First-principles data

crystal	functional	remark	log10 of an upper bound on the high-pressure rate constant in s⁻¹ (200 °C)	log10 of an upper bound on the high-pressure rate constant in s⁻¹ (300 °C)	log10 of an upper bound on the high-pressure rate constant in s⁻¹ (400 °C)
gas-phase reaction LaCl2(NEtMe) → LaCl2 + NEtMe	a collision-limit estimate on ωB97M-V//PBE0-D3(BJ)	not checked against measurements	-22.1	-14.9	-9.8